KNaAl2Te2S2 in P-1 by r2SCAN+rVV10 => formation energy from the elements -1.15 eV atom⁻¹
Kurrol's salt (NaPO3) in No. 14 by DFT (r2SCAN) => formation energy from the elements -2.40 eV atom⁻¹ [observed: (NaPO3)3 (Pnma): formation enthalpy -873 kcal/mol (298 K)]
Cd3SiO5 in No. 132 by DFT (r2SCAN) => formation energy from the elements -1.78 eV atom⁻¹
Mg8TiHg5Zn2 in Pmm2 by DFT (r2SCAN) => formation energy from the elements -0.13 eV atom⁻¹
RaBa23Bi15O60(NO4) in No. 160 by DFT (r2SCAN) => formation energy from the elements -1.89 eV atom⁻¹
Cs6Na3F2 in P4/mbm by r2SCAN+rVV10 => formation energy from the elements -0.92 eV atom⁻¹
Sr2PrSbO6 in No. 14 by DFT (r2SCAN) => formation energy from the elements -2.82 eV atom⁻¹
Sc2Si2Te3Se2S in No. 1 by r2SCAN+rVV10 => formation energy from the elements -1.02 eV atom⁻¹